{"formula": "RuMo2Nb3", "sg": "Cmmm", "xc": "isotropic Eliashberg theory in r2SCAN", "superconducting critical temperature Tc from the isotropic Eliashberg equations [K]": 0.2}
{"formula": "PdNi2Si4", "sg": "R-3m", "xc": "isotropic Eliashberg theory in r2SCAN", "superconducting critical temperature Tc from the isotropic Eliashberg equations [K]": 0.4}
{"formula": "Ti3HfC4", "sg": "R-3m", "case": "spin-orbit: if heavy", "xc": "Eliashberg theory (on r2SCAN's linear response, with PBEsol's spin-orbit correction)", "superconducting critical temperature Tc from the isotropic Eliashberg equations [K]": 0.0, "anisotropic Eliashberg Tc with the r2SCAN functional (incl. SOC correction, if any) [K]": 0.0, "λep": 0.21, "ω_log (r2SCAN, with any SOC correction) [meV]": 45.9, "Sommerfeld coefficient γ (r2SCAN, SOC-corrected where applicable) [mJ/(mol K²)]": 2.78, "λ⟨ω²⟩ (r2SCAN, with any SOC correction) [meV²]": 630}
{"formula": "In4HgTe3", "sg": "P2/c", "xc": "isotropic Eliashberg theory in r2SCAN", "superconducting critical temperature Tc from the isotropic Eliashberg equations [K]": 2.1}
{"formula": "RuMo5Nb6", "sg": "Immm", "xc": "isotropic Eliashberg theory in r2SCAN", "superconducting critical temperature Tc from the isotropic Eliashberg equations [K]": 0.0}
{"formula": "Al2Ca3Ge2", "sg": "Immm", "xc": "isotropic Eliashberg theory in r2SCAN", "superconducting critical temperature Tc from the isotropic Eliashberg equations [K]": 0.0}
{"formula": "Nb3B4", "sg": "Immm", "xc": "isotropic Eliashberg theory in r2SCAN", "superconducting critical temperature Tc from the isotropic Eliashberg equations [K]": 0.2}
{"formula": "rock-salt YAs", "sg": "Fm-3m", "xc": "isotropic Eliashberg theory in r2SCAN", "superconducting critical temperature Tc from the isotropic Eliashberg equations [K]": 0.0}
{"formula": "Bi2RuZr6", "sg": "P-62m", "case": "spin-orbit: if heavy", "xc": "Eliashberg theory (on r2SCAN's linear response, with PBEsol's spin-orbit correction)", "superconducting critical temperature Tc from the isotropic Eliashberg equations [K]": 7.5, "anisotropic Eliashberg Tc with the r2SCAN functional (incl. SOC correction, if any) [K]": 7.8, "λep": 1.19, "ω_log (r2SCAN, with any SOC correction) [meV]": 8.3, "Sommerfeld coefficient γ (r2SCAN, SOC-corrected where applicable) [mJ/(mol K²)]": 39.82, "clean-limit London penetration depth (r2SCAN, with any spin-orbit correction) [nm]": 99}
{"formula": "Sr10Sb4O3", "sg": "I4/mmm", "xc": "isotropic Eliashberg theory in PBEsol", "superconducting critical temperature Tc from the isotropic Eliashberg equations [K]": 0.1}
{"formula": "In14AgMg", "sg": "P4/mmm", "xc": "isotropic Eliashberg theory in r2SCAN", "superconducting critical temperature Tc from the isotropic Eliashberg equations [K]": 3.4}
{"formula": "InRh3", "sg": "P6_3/mmc", "xc": "isotropic Eliashberg theory in r2SCAN", "superconducting critical temperature Tc from the isotropic Eliashberg equations [K]": 0.0}